Computed values

Compound & Symmetry & Case & Theory & Result \\
\hline
CaGeF & R-3m & - & r2SCAN & vibrational free energy at 50 K 36 meV per atom; vibrational free energy at 100 K 34 meV per atom; vibrational free energy at 200 K 18 meV per atom; vibrational free energy at 298 K -7 meV per atom; vibrational free energy at 600 K -128 meV per atom; vibrational free energy at 1000 K -347 meV per atom \\
FeCrO3 & R-3 & at 300 K & r2SCAN+U & 50% quantile of the κ$_L$-weighted phonon frequency distribution for a 100 nm grain size 130 1/cm; 90% quantile of the κ$_L$-weighted phonon frequency distribution for a 100 nm grain size 273 1/cm \\